DFT results

PBE+U run on Cu₂Ni₃O₈Sn [#186] finished: calculated band gap on the k-point mesh, which may exceed the true gap (0 if below 0.1 eV) = 0.00 eV
PBE run on Ni₂Ti₃V [#227] finished: calculated band gap on the k-point mesh, which may exceed the true gap (0 if below 0.1 eV) = 0.00 eV
PBE+U run on Ag₅Cr₈O₁₆ [#2] finished: calculated band gap on the k-point mesh, which may exceed the true gap (0 if below 0.1 eV) = 0.00 eV
PBE run on BCr₆Zn₆ [#227] finished: calculated band gap on the k-point mesh, which may exceed the true gap (0 if below 0.1 eV) = 0.00 eV
PBE+U run on Ni₂O₉Ta₂V₂ [#165] finished: calculated band gap on the k-point mesh, which may exceed the true gap (0 if below 0.1 eV) = 1.91 eV
PBE run on C₅Sn₃V₂Zr [#194] finished: calculated band gap on the k-point mesh, which may exceed the true gap (0 if below 0.1 eV) = 0.00 eV
PBE+U run on CrEuPb₃ [#57] finished: calculated band gap on the k-point mesh, which may exceed the true gap (0 if below 0.1 eV) = 0.00 eV
PBE run on Co2Ni2Pb3Sb9 [Cm] finished: calculated band gap on the k-point mesh, which may exceed the true gap (0 if below 0.1 eV) = 0.00 eV
r2SCAN run on CoCrNiO4 [Imma] finished: calculated band gap on the k-point mesh, which may exceed the true gap (0 if below 0.1 eV) = 0.90 eV
PBE+U run on CrNaO₈Tm₄ [#65] (remark: 4f levels left out) finished: calculated band gap on the k-point mesh, which may exceed the true gap (0 if below 0.1 eV) = 2.38 eV
PBE run on NdMn2B2 [Fddd] (remark: 4f levels left out) finished: calculated band gap on the k-point mesh, which may exceed the true gap (0 if below 0.1 eV) = 0.00 eV
r2SCAN run on Cd₄Cr₆O₁₃ [#217] finished: calculated band gap on the k-point mesh, which may exceed the true gap (0 if below 0.1 eV) = 0.00 eV
r2SCAN run on CoCrCuF₆ [#102] finished: calculated band gap on the k-point mesh, which may exceed the true gap (0 if below 0.1 eV) = 0.29 eV
PBE run on Be₁₅Ni₈Zr₆ [#225] finished: calculated band gap on the k-point mesh, which may exceed the true gap (0 if below 0.1 eV) = 0.00 eV
r2SCAN run on BNiO₄Sr [#37] finished: calculated band gap on the k-point mesh, which may exceed the true gap (0 if below 0.1 eV) = 1.21 eV
PBE+U run on Li₂Ni₃O₈Re [#166] finished: calculated band gap on the k-point mesh, which may exceed the true gap (0 if below 0.1 eV) = 0.00 eV